Computed values

[DFT (PBEsol)] NbVN2 [Pmma, orthorhombic], neutral missing nitrogen atom (Va_N) (next to 2 Nb and 4 V), 32-atom simulation cell: DOS near EF (about ±0.4 eV) = 0.465 states/eV per atom
[DFT-LDA] Si4GeSn3 [Cm], Sb substituting for Ge, 1 in 4: DOS near EF (about ±0.4 eV) = 0.135 states/eV per atom
[DFT (PBE)] MoC [P6_3/mmc, hexagonal], antimony substituting for molybdenum (Sb_Mo), 1/18 substitution: DOS near EF (about ±0.4 eV) = 0.338 states/eV per atom
[DFT (PBEsol)] ordered W0.125Mo0.875N [Pmm2, orthorhombic]: DOS near EF (about ±0.4 eV) = 0.398 states/eV per atom